Crystal & Symmetry & Case & Functional & Result \\
\hline
BaNiGa$_{2}$ & R-3m & with the lattice vectors of BaIrGa$_{2}$ & r²SCAN & ρ$_{0λ}$ within the basal plane 10.58 10⁻¹⁶ Ω m²; ρ$_{0λ}$ along c 24.61 10⁻¹⁶ Ω m² \\
Ni6Ga4AlSn & I4/mmm & - & GGA-PBEsol & electronic DOS in a window of about ±0.4 eV centered on the Fermi energy 0.390 states/eV per atom; Voigt–Reuss–Hill shear modulus 45.55 GPa; VRH Young's modulus 125.3 GPa; C$_{11}$ 260.1 GPa; C$_{12}$ 95.00 GPa; C$_{13}$ 148.6 GPa \\
WC-type tantalum carbide & - & shear strain of +1.12% between the [11-20] and [1-100] directions & r²SCAN & average nearest-neighbor distance 2.264 Å; shortest C nearest-neighbour distance 2.264 Å; longest center-to-vertex distance in the C coordination polyhedron 2.271 Å \\
Zn$_{4}$SSe$_{2}$Te & P-4m2 & - & WC & calculated minimum direct band gap 0.976 eV \\